Simulation summary

Calculations on SnSi2Ge3 (space group Cm, No. 8) (biaxial ε_∥ = -1%, (001) plane) with GFN1-xTB (tight binding) (remark: without LO-TO splitting) yield a top zone-centre optical mode of 418 cm^-1.
With LDA, we obtain for RuWV2 (space group Fm-3m, No. 225) (under 3 GPa) (remark: without LO-TO splitting) a top zone-centre optical mode of 272 cm^-1.
Calculations on SnTe2 (space group P-3m1) with LDA (remark: without LO-TO splitting) yield a top zone-centre optical mode of 148 cm^-1.
Calculations on CuNiPdSi (space group I-4m2, No. 119) with MACE-MPA-0 (machine-learned potential) (remark: without LO-TO splitting) yield a top zone-centre optical mode of 253 cm^-1.